crystal & case & method & remark & core-level Ta 4f7/2 binding energy (from the Fermi level, calibrated to one measured line) [eV] & core-level Ta 4f7/2 binding-energy shift (relative to the substrate's own line) [eV] \\
\hline
clean Ta(110) & surface Ta atom (bonded to 10 Ta, and to Cl and Ti of the adsorbate; 0.1 Å above the adsorbate-free surface's top heavy atom; one of 2 alike) beside the adsorbed product of the step TiCl3* → TiCl2* + Cl* (earlier: TiCl4 dissociates at its bond to Cl), areal coverage of 0.81 per square nanometer & RPBE ΔSCF on r2SCAN+rVV10 geometries & its lab check passed, but had no case like this; may be in another magnetic state; the product may have lower forms & 22.06 & 0.50 \\